DFT results

Formula & Symmetry & Method & Remark & Formation energy [eV per atom] \\
\hline
NbNi$_{2}$ & Cmcm & HSE & doubtful & -0.2 \\
Be$_{2}$HgZnS$_{4}$ & Cm & HSE & - & -0.8 \\
TiNbGaC & P$\bar{3}$m1 & GGA-PBEsol & - & -0.7 \\
ZnTl$_{2}$ & I4/mcm & PET-OMat-S (machine-learned potential) & - & 0.1 \\
Mg3BN3 & P63/mmc & HSE & doubtful: it includes the strain energy of another functional's geometry & -0.9 \\
Mg$_{6}$NiPtPd$_{4}$ & I4/mmm & HSE & - & -0.8 \\
Zr$_{2}$CSi & Pmc2$_{1}$ & r²SCAN & - & -0.5 \\
Pb$_{2}$GaNbO$_{6}$ & P4/mmm & GGA-PBEsol & - & -1.9 \\
BaSnTeO$_{6}$ & P$\bar{6}$c2 & r²SCAN+D3(BJ)-ATM & - & -2.0 \\
SrZrN2 & R-3m & DFT-LDA & doubtful: it includes the strain energy of another functional's geometry & -1.7 \\
TiHf$_{2}$NbC$_{2}$ & Pm & r²SCAN+rVV10 & - & -0.7 \\
La$_{2}$Ni$_{3}$PdAs$_{4}$ & C222 & optB88-vdW & doubtful: it includes the strain energy of another functional's geometry & -0.8 \\